Computed values

1. V4NbC4 (space group No. 87): HSE lowest optical phonon at the zone centre (negative if imaginary) 145.6 cm⁻¹